cubic Y3ScO in Pm-3m, No. 221, neutral interstitial Sc, 35 atoms/cell; r²SCAN+SOC; DOS within ~0.4 eV of E_F: 1.040 states/eV per atom
Ti2AgAl5 in P4/mmm; PBEsol; DOS within ~0.4 eV of E_F: 0.440 states/eV per atom
V4InC2As in P-6m2, Cr substituting for V (site 2 of 2), 1 in 16; r²SCAN+rVV10; DOS within ~0.4 eV of E_F: 0.616 states/eV per atom
ScTiMn4 in F-43m, neutral Ti-on-Sc antisite, 24-atom cell; PBEsol; DOS within ~0.4 eV of E_F: 1.225 states/eV per atom; spin polarization around the Fermi energy: 19.27 %; total magnetic moment per cell: 6.93 μ_B; largest local spin magnetic moment μ_spin: 0.509 μ_B
orthorhombic La2Pt3SnSi4 in C222, No. 21, Si-site Ga (site 2 of 3), 1 in every 12 substituted; AM05; DOS within ~0.4 eV of E_F: 0.329 states/eV per atom
cubic Mn2FeAs in F-43m, No. 216; r²SCAN (remark: doubtful); DOS within ~0.4 eV of E_F: 0.504 states/eV per atom; spin polarization around the Fermi energy: 77.52 %; largest local spin magnetic moment μ_spin: 3.009 μ_B
hexagonal Zr3O in P6_322, No. 182, Zr-site Cr, 1 in every 18 substituted; LDA; DOS within ~0.4 eV of E_F: 0.750 states/eV per atom; spin polarization around the Fermi energy: 3.31 %; total magnetic moment per cell: 2.558 μ_B; largest local spin magnetic moment μ_spin: 3.203 μ_B
rhombohedral BiSbAs2 in R3m, No. 160, As-site Te (next to 3 Sb), 1 in every 14 substituted; SCAN+rVV10; DOS within ~0.4 eV of E_F: 0.275 states/eV per atom
monoclinic PdNi5Te3Se5 in Cm, No. 8; r²SCAN; DOS within ~0.4 eV of E_F: 0.581 states/eV per atom; formation energy referenced to the F-43m phases of PdNi5Se8 and PdNi5Te8: 13.22 meV per atom
D022 TaPd3 in I4/mmm, No. 139; MS1; DOS within ~0.4 eV of E_F: 0.373 states/eV per atom
hexagonal MnPtGe in P-6m2, No. 187; r²SCAN; DOS within ~0.4 eV of E_F: 0.376 states/eV per atom; spin polarization around the Fermi energy: -24.72 %; largest local spin magnetic moment μ_spin: 4.112 μ_B
orthorhombic ScZnSn in Pnma, No. 62, neutral Zn vacancy defect, 24 atoms/cell; LDA; DOS within ~0.4 eV of E_F: 0.545 states/eV per atom
orthorhombic CaCoGa4 in Cmcm, No. 63, Ga-site Ge (4-fold site), 12.5% Ge doping; HSE06; DOS within ~0.4 eV of E_F: 0.331 states/eV per atom
tetragonal CuNi5Te8 in I-4m2, No. 119, neutral N at an interstitial site, 28 atoms/cell; r²SCAN+rVV10; DOS within ~0.4 eV of E_F: 0.537 states/eV per atom
trigonal PtTiNb2S8 in P3m1, No. 156; r²SCAN+D3(BJ)-ATM+SOC; DOS within ~0.4 eV of E_F: 0.367 states/eV per atom
Sr2Ir3AgGa4 in C222, Hg substituting for Ga (site 3 of 3), 1 in 12; PBEsol; DOS within ~0.4 eV of E_F: 0.456 states/eV per atom
orthorhombic Co4Ru2NiPdCu6 in Amm2, No. 38; PBEsol; DOS within ~0.4 eV of E_F: 0.959 states/eV per atom; spin polarization around the Fermi energy: -28.62 %; largest local spin magnetic moment μ_spin: 1.691 μ_B; formation energy referenced to the I4mm phases of Co2RuNiCu3 and Co2RuPdCu3: -1.359 meV per atom
trigonal ordered PtSe1.5Te0.5 in P3m1, No. 156, neutral Te-on-Pt antisite defect (site 4 of 4), 36 atoms/cell; rVV10 (remark: doubtful: the average over energy may be far from the value at the Fermi level itself, and can even change the other way); DOS within ~0.4 eV of E_F: 0.365 states/eV per atom
trigonal Y2ZrRh3 in P-3m1, No. 164, Y-site Sr, 1 in every 12 substituted; LDA; DOS within ~0.4 eV of E_F: 0.604 states/eV per atom
monoclinic Ba3In2Bi4 in C2/m, No. 12; HSE06; DOS within ~0.4 eV of E_F: 0.172 states/eV per atom
orthorhombic Pd3Ni4Ge4 in Imm2, No. 44; HSE06; DOS within ~0.4 eV of E_F: 0.274 states/eV per atom
monoclinic NiAg2CuO4 in P2/m, No. 10, Ni-site Mg, 1 in every 4 substituted; r²SCAN (remark: doubtful); DOS within ~0.4 eV of E_F: 0.207 states/eV per atom; spin polarization around the Fermi energy: -74.90 %; total magnetic moment per cell: 6 μ_B; largest local spin magnetic moment μ_spin: 1.064 μ_B
cubic HfWZn4 in F-43m, No. 216; PBEsol (remark: doubtful: the average over energy may be far from the value at the Fermi level itself, and can even change the other way); DOS within ~0.4 eV of E_F: 0.623 states/eV per atom
tetragonal HfPd6Ag in P4/mmm, No. 123, Pd-site Li (next to 4 Ag and 8 Pd), 1 in every 24 substituted; r²SCAN; DOS within ~0.4 eV of E_F: 0.678 states/eV per atom
tetragonal Y3VPd12 in P4/mmm, No. 123; r²SCAN+D3(BJ); DOS within ~0.4 eV of E_F: 0.480 states/eV per atom
tetragonal ordered W0.8Mo0.2 in I4/m, No. 87, neutral W-on-Mo antisite defect, 25 atoms/cell; HSE06; DOS within ~0.4 eV of E_F: 0.370 states/eV per atom
HfMoN in P4/nmm, Zr substituting for Hf, 25% Zr; rev-vdW-DF2; DOS within ~0.4 eV of E_F: 0.414 states/eV per atom
hexagonal YMnC2 in P6_3/mmc, No. 194, neutral Mn vacancy defect, 32 atoms/cell; r²SCAN+rVV10; DOS within ~0.4 eV of E_F: 0.339 states/eV per atom; spin polarization around the Fermi energy: 6.43 %; total magnetic moment per cell: 19.27 μ_B; largest local spin magnetic moment μ_spin: 3.013 μ_B
tetragonal SrPtNiGa2 in P4/nmm, No. 129; N12; DOS within ~0.4 eV of E_F: 0.513 states/eV per atom
tetragonal Sr2AgCu3Sb4 in P-4m2, No. 115, neutral Sr vacancy defect, 40 atoms/cell; PBEsol; DOS within ~0.4 eV of E_F: 0.338 states/eV per atom
PtIn2 in Fm-3m, Si substituting for Pt, 25% Si; HSE06; DOS within ~0.4 eV of E_F: 0.255 states/eV per atom
trigonal RhCoCu2Al6 in P3m1, No. 156, Al-site Ge (next to 6 Al, 1 Co, 1 Cu and 3 Rh), 1 in every 18 substituted; HSEsol; DOS within ~0.4 eV of E_F: 0.226 states/eV per atom